Calculated properties

* elementary step Al(C2H5)Cl2* → AlCl2* + C2H5* over Al/Cu-terminated η2-CuAl(001) with lattice axes ordered b < c < a: r2SCAN+rVV10//rev-vdW-DF2 (remark: the same calculation in rev-vdW-DF2 missed its lab check) ETS − EIS, with the adsorbed reactant as initial state 0.67 eV, transition-state energy referenced to the vapor-phase reactant -1.65 eV
* W(CO)6 on a free-standing WS2 monolayer, intact molecule, surface coverage 0.72 nm^-2: r2SCAN+rVV10 (remark: not checked against measurements) adsorption energy E_ads (negative = exothermic) -0.37 eV
* HBr adsorbed on bare Ge(111), with adatoms and rest atoms (2×2), coverage 0.60 per nm², intact: ωB97M-V//r2SCAN+rVV10 (remark: the same calculation in r2SCAN+rVV10 missed its lab check; at best metastable, as a reacted form is lower in r2SCAN+rVV10) adsorption energy E_ads (negative = exothermic) -0.26 eV
* a 3-atom Pd cluster on Rh(111), lowest form found, unreacted with the surface: r2SCAN+rVV10 (remark: this method missed its lab check; the slab's magnetism may be an artefact; this method wrongly makes the bulk metal magnetic) E_form per atom (vs. bulk metal) 0.46 eV
* Al-doped polar orthorhombic ZrO2 (Pca2₁) with Al on 12.5% of cation sites, compensating vacancies on 3.12% of O sites, and the dopants filling adjacent cation planes normal to b in turn, Zr28Al4O62 simulation cell under stress-free conditions, homogeneous 180° switching through the Pbcm structure with oxygen crossing the metal-atom planes: r2SCAN (remark: not checked against measurements; the polar phase is strongly distorted; includes an atom's hop to another site) energy barrier for polarization reversal 169.6 meV per formula unit, energy of the switched state referenced to the as-built state, dopants staying on the same sites 15.8 meV per formula unit, Psp (half the switching charge along c) 80.1 μC/cm2
* amorphous In-Ga mixed oxide with a molar In-to-Ga ratio of 1:5, Ga atom (bonded to 4 O; 2.68 Å from the defect) at an O vacancy holding one H (charge -1; as H on metal; the missing O was bonded to 1 In and 2 Ga; nearest metals Ga at 1.4 Å, Ga at 1.6 Å, In at 2.4 Å, Ga at 2.9 Å and Ga at 3.4 Å): LAK on r2SCAN geometries (remark: such values missed their lab check; a learned potential made the glass; metals trap two of the electrons, and in HSE06 such forms are almost never as stable as charge +1) C_Q (e²qQ/h) of ⁷¹Ga 22.7 MHz
* Si2N2O (Cmc2_1, No. 36), (010) cleavage, sinoite structure (c < b < a), 1.37 Å interplanar spacing at the cut, N/N terminations: r2SCAN (remark: on a k-mesh that may miss the band edges) calculated Eg with the two halves rigidly pulled apart by 1.4 Å 1.65 eV, calculated Eg with the two halves rigidly pulled apart by 1.9 Å 1.44 eV, calculated Eg with the two halves rigidly pulled apart by 2.6 Å 1.40 eV, calculated Eg with the two halves rigidly pulled apart by 3.6 Å 1.36 eV
* amorphous 1:1:4 indium-gallium-zinc oxide, O vacancy (charge +2): r2SCAN (remark: not checked against measurements; a learned potential made the glass; without the cell's charged background, about 0.2 eV higher per unit of positive charge; with the core hole its sign may differ; some sites include a lasting rearrangement of the glass) initial-state O 1s binding energy shift (averaged over O atoms within 4 Å of the defect, relative to the same atoms in the defect-free structure, mean of 24 sites) 0.19 eV, lowest of 24 per-site averages of the initial-state O 1s XPS binding energy shift for oxygen within 4 Å of the defect, with respect to the same atoms in its absence -0.12 eV, highest of 24 per-site averages of the initial-state O 1s XPS binding energy shift for oxygen within 4 Å of the defect, with respect to the same atoms in its absence 0.45 eV
* polar o-phase (Pca21) Hf0.5Zr0.5O2(001) with RuAl(110) top and bottom contacts shorted together, 8 cation planes thick, ordered alloy, CsCl-type RuAl strained to fit the film, abrupt single-domain model, polarization counted from cubic fluorite, with 1/2 O removed and 1/2 N added for each outermost cation at its top interface, polarized away from the top interface: RPBE on r2SCAN+rVV10 geometries (remark: not checked against measurements) shift in the top-electrode electron injection barrier, referenced to the stoichiometric interface 0.00 eV
* Cl_i defect in amorphous In-Ga-Zn oxide, cation ratio In:Ga:Zn = 1:1:2, site-averaged value: DD-PBE0 (remark: a learned potential made the glass; not checked against measurements; a lower hop is often missed; one hop doesn't show how mobile it is) lowest Cl hopping barrier, q = -1 1.53 eV
* ordered Ga0.875Al0.125As (F-43m, No. 216), ruthenium incorporated on the aluminum sublattice (RuAl), ordered compound, μi set to the pure elements: rev-vdW-DF2 with HSE06 band edges (remark: not checked against measurements) formation energy with the Fermi level at midgap 2.59 eV, defect charge state q (EF at midgap) 1 e
* non-crystalline Ga2O3, O atom (neighbours Ga at 1.86 Å (which has 4 O), Ga at 1.88 Å (4 O), Ga at 1.92 Å (2 O); 2.72 Å from the defect) at an O vacancy with one H 2.1 Å away (charge 0; as H on metal; the missing O was bonded to 2 Ga; the metals nearest to the vacant site are Ga at 1.2 Å, Ga at 2.2 Å, Ga at 3.2 Å, Ga at 3.5 Å and Ga at 3.5 Å): r2SCAN (remark: not checked against measurements; a learned potential made the glass; this form is never the stable one in HSE06) ¹⁷O isotropic hyperfine coupling constant -52.9 MHz, ¹⁷O hyperfine principal value (smallest in magnitude) -47.5 MHz, ¹⁷O HFC tensor principal value of intermediate magnitude -47.8 MHz, principal ¹⁷O hyperfine coupling constant of largest magnitude -63.2 MHz
* a-InGaZnO4 with 6.9 surface OH sites per nm², band of the rock of CH3 bonded to C (mixed with the rock of CH2 bonded to C and N; the higher in wavenumber of 2 such; one mode per cell) at the reacting site before the step O-SiH2(NEt2)* + H2O → O-SiH2(OH)* + HNEt2 (earlier: SiH2(NEt2)2 binds at O-H and loses NEt2 as HNEt2), cell covering 1.2 square nanometres: r2SCAN+rVV10 (remark: not checked against measurements; one small patch, and a learned potential made the glass) IR intensity per cell with the field normal to the surface 3.9 km/mol
* ordered Hf0.5Zr0.5O2 (Pc, No. 7), hydrogen–fluorine defect pair (H_i–F_O), at an O site coordinated by 1 Hf and 2 Zr (mean distance 2.11 Å), magnetic moment 0 μB in charge state 0 and 1 μB in charge state -1: HSE06 (remark: one charge is never the lowest (negative U); the host also self-traps holes; such energies were too low in their lab check) vertical emission energy for recombination of a valence band hole with the defect in charge state -1 4.30 eV
* HfSiO4 (I4_1/amd, No. 141), phosphorus–lanthanum defect pair (PSi–LaHf), charge +1, spin 1/2, about C2v symmetry, nucleus: Si with 4 O at 1.61 to 1.62 Å, 1.62 Å from the atom with the most spin: DD-PBE0 on HSE06 geometries (remark: the isotropic part lacks core polarization) ²⁹Si Fermi contact term 15.2 MHz, anisotropic part b of the silicon-29 hyperfine interaction (where A∥ = a + 2b) -0.15 MHz
* amorphous Ga-Zn oxide (Ga:Zn = 1:5), O atom (of a hydroxyl; neighbours Zn at 1.94 Å (which has 4 O), Zn at 2.08 Å (4 O), Zn at 2.12 Å (4 O); H at 0.967 Å; 0.97 Å from the defect) at interstitial H (charge +1; as a hydroxyl; nearest metals Zn at 2.4 Å, Zn at 2.6 Å, Zn at 2.6 Å, Zn at 2.6 Å and Zn at 2.7 Å): LAK with a full core hole on r2SCAN geometries (remark: such values missed their lab check; a learned potential made the glass) shift in the O K-edge absorption threshold with respect to the same atom without the defect 1.78 eV, centre-of-gravity shift of the O K-edge absorption spectrum with respect to the same atom in the defect-free cell 0.86 eV
* α-Ga2O3:H (R-3c) with H_O on 4.17% of O sites, 2.6×10²¹ cm⁻³, neutral dopants on a regular lattice, r2SCAN cell of the dopant-free crystal, SOC off: r2SCAN (remark: not checked against measurements; its carriers are neither clearly free nor bound) calculated doping-induced band gap change between the host-like band edges 0.401 eV
* monoclinic HfO2 (P2_1/c, No. 14), hydrogen–titanium defect pair (H_i–Ti_Hf), charge 0, C1 symmetry, local vibrational mode: the highest of 3, mainly a stretch of O-H: PBEsol at r2SCAN's lattice (remark: rough, as the stretch pulls hard on its neighbours) harmonic frequency 3013 cm-1
* interstitial H in amorphous In-Ga-Sn oxide (In:Ga:Sn = 4:1:1), mean over sites: HISS (remark: a learned potential made the glass; leaves out levels buried in the valence band, so may be too shallow) occupied Kohn–Sham level of H with respect to the conduction-band bottom at charge -1 -2.42 eV
* substitutional Cr on the Mo site with an adjacent H adatom in freestanding single-layer 2H-MoTe2: HSE06 (remark: the same atoms are lower as another defect; such sites, shapes and spins missed their lab check) Cr Bader charge, charge state 0 0.84 e, nearest-neighbour H–Te distance in charge state 0 1.70 Å, vertical distance of H above the outermost atomic plane, charge 0 1.30 Å, H Bader charge, charge state 0 -0.24 e, nearest-neighbour Cr–Te distance in charge state -1 2.60 Å, Cr Bader charge, charge state -1 0.85 e
* the reaction cod* → cyclo[CH2CH2CHCHCH2CHCHCH]* + H* on Ir(100), cod: 1,5-cyclooctadiene: harmonic transition-state theory on optB88-vdW//rev-vdW-DF2 (remark: the same calculation in rev-vdW-DF2 missed its lab check on barriers) lg(k_fwd/s⁻¹) at 200 °C 8.9, lg(k_fwd/s⁻¹) at 300 °C 9.6, lg(k_fwd/s⁻¹) at 400 °C 10.0, log10 of the reverse rate constant in s⁻¹ at 300 °C, per site at unit coverages 3.4, log₁₀ of the surface reaction probability per collision from the gas phase at 300 °C 0.0
* La/Ta co-substituted Pca2₁ HfO2 (La on 6.25% of cation sites, Ta on 6.25% of cation sites), (001) film, -2% biaxial strain, Hf28La2Ta2O64 SQS cell, homogeneous polarization switching with polar and spacer layers interchanged: r2SCAN (remark: not checked against measurements) energy barrier for polarization reversal 65.3 meV per formula unit, energy of the switched state referenced to the as-built state, dopants staying on the same sites -3.6 meV per formula unit, Psp (half the switching charge along c) 56.3 μC/cm2
* gaseous Ca(allyl), name: (allyl)calcium: G0W0@ωB97X-D3(BJ)//ωB97X-D3(BJ) (remark: not checked against measurements) ionisation energy of occupied level 1, counted from the highest, degenerate levels grouped 5.6 eV, ionisation energy of occupied level 2, counted from the highest, degenerate levels grouped 7.6 eV, ionisation energy of occupied level 3, counted from the highest, degenerate levels grouped 11.3 eV, ionisation energy of occupied level 4, counted from the highest, degenerate levels grouped 12.6 eV, ionisation energy of occupied level 5, counted from the highest, degenerate levels grouped 13.1 eV, ionisation energy of occupied level 6, counted from the highest, degenerate levels grouped 14.5 eV
* α-Al2O3 (R-3c), Y on Al's site next to Y on Al's site, charge +2, spin 1, about C1 symmetry, nucleus: O with 3 Al at 1.85 to 1.90 Å and 1 Y at 2.15 Å, 2.28 Å from the atom with the most spin: HSE06 Np↑ − Np↓ in the atom's PAW sphere 0.133 electrons